Simulation summary

[a collision-limit estimate on ωB97M-V//PBE0-D3(BJ) with Lindemann falloff] the gas-phase reaction Al(CH3)Cl2 → Al(CH3)Cl + Cl (remark: not checked against measurements): log10(k_max / s⁻¹) at 300 °C in 100 Pa N2, with k_max an upper bound on the rate constant = -28.7
[a collision-limit estimate on r2SCAN-D4//PBE0-D3(BJ) with Lindemann falloff] gas-phase reaction WOBr4 → WOBr3 + Br (remark: not checked against measurements): log10(k_max / s⁻¹) at 300 °C in 100 Pa N2, with k_max an upper bound on the rate constant = -3.9
[a collision-limit estimate on PBE0-D3(BJ) with Lindemann falloff] the gas-phase reaction CH3N(CH3)CH2CHCH2 → N(CH3)2 + CH2CHCH2 (remark: not checked against measurements): log10(k_max / s⁻¹) at 300 °C in 100 Pa N2, with k_max an upper bound on the rate constant = -3.2
[a collision-limit estimate on PBE0-D3(BJ) with Lindemann falloff] gas-phase reaction Hdmpd → CH3C(CH3)CHCCH2 + CH3, Hdmpd: 2,4-dimethyl-1,3-pentadiene, dmpd: 2,4-dimethylpentadienyl (remark: not checked against measurements): log10(k_max / s⁻¹) at 300 °C in 100 Pa N2, with k_max an upper bound on the rate constant = -12.4
[a collision-limit estimate on r2SCAN-D4//PBE0-D3(BJ) with Lindemann falloff] gas-phase reaction Zr(N(CH3)2)4 → Zr(N(CH3)2)3 + N(CH3)2 (remark: not checked against measurements): log10(k_max / s⁻¹) at 300 °C in 100 Pa N2, with k_max an upper bound on the rate constant = -12.0
[a collision-limit estimate on CCSD(T)//PBE0-D3(BJ) with Lindemann falloff] gas-phase reaction Zn(C2H5)(hfac) → Zn(hfac) + C2H5, hfac: hexafluoroacetylacetonate (remark: not checked against measurements): log10(k_max / s⁻¹) at 300 °C in 100 Pa N2, with k_max an upper bound on the rate constant = -7.3
[a collision-limit estimate on CCSD(T)//PBE0-D3(BJ) with Lindemann falloff] gas-phase reaction AlH(CH3)I → AlH(CH3) + I (remark: not checked against measurements): log10(k_max / s⁻¹) at 300 °C in 100 Pa N2, with k_max an upper bound on the rate constant = -16.7
[a collision-limit estimate on PBE0-D3(BJ) with Lindemann falloff] the gas-phase reaction Al(C2H5)2F → Al(C2H5)(CH2)F + CH3 (remark: not checked against measurements): log10(k_max / s⁻¹) at 300 °C in 100 Pa N2, with k_max an upper bound on the rate constant = -12.0
[a collision-limit estimate on r2SCAN-D4//PBE0-D3(BJ) with Lindemann falloff] gas-phase reaction AlH2(MeCp) → AlH2 + MeCp (remark: not checked against measurements): log10(k_max / s⁻¹) at 300 °C in 100 Pa N2, with k_max an upper bound on the rate constant = -9.7
[a collision-limit estimate on ωB97M(2)//PBE0-D3(BJ) with Lindemann falloff] gas-phase reaction Al(N(CH3)2)2(acac) → Al(N(CH3)2)2 + acac, acac: acetylacetonate (remark: not checked against measurements): log10(k_max / s⁻¹) at 300 °C in 100 Pa N2, with k_max an upper bound on the rate constant = -29.7
[a collision-limit estimate on PBE0-D3(BJ) with Lindemann falloff] gas-phase reaction HfCpCl3 → HfCpCl2 + Cl (remark: not checked against measurements): log10(k_max / s⁻¹) at 300 °C in 100 Pa N2, with k_max an upper bound on the rate constant = -26.0
[a collision-limit estimate on PBE0-D3(BJ) with Lindemann falloff] gas-phase reaction Al(CH3CH(CH3)O)(CH3)2 → Al(CH3CH(CH3)O)(CH3) + CH3 (remark: not checked against measurements): log10(k_max / s⁻¹) at 300 °C in 100 Pa N2, with k_max an upper bound on the rate constant = -12.3
[a collision-limit estimate on PBE0-D3(BJ) with Lindemann falloff] gas-phase reaction (CH3)3CNH2 → CH3C(CH3)NH2 + CH3 (remark: not checked against measurements): log10(k_max / s⁻¹) at 300 °C in 100 Pa N2, with k_max an upper bound on the rate constant = -10.0
[a collision-limit estimate on r2SCAN-D4//PBE0-D3(BJ) with Lindemann falloff] gas-phase reaction Cu(P(CH3)3)Cp → CuCp + P(CH3)3 (remark: not checked against measurements): log10(k_max / s⁻¹) at 300 °C in 100 Pa N2, with k_max an upper bound on the rate constant = -4.5
[a collision-limit estimate on r2SCAN-D4//PBE0-D3(BJ) with Lindemann falloff] gas-phase reaction CH3CH(CH3)NC(CH3)NC(CH3)CH3 → CH3CHNC(CH3)NC(CH3)CH3 + CH3 (remark: not checked against measurements): log10(k_max / s⁻¹) at 300 °C in 100 Pa N2, with k_max an upper bound on the rate constant = -4.9
[a collision-limit estimate on PBE0-D3(BJ) with Lindemann falloff] gas-phase reaction Al(CH3)BrCl → Al(CH3)Cl + Br (remark: not checked against measurements): log10(k_max / s⁻¹) at 300 °C in 100 Pa N2, with k_max an upper bound on the rate constant = -21.4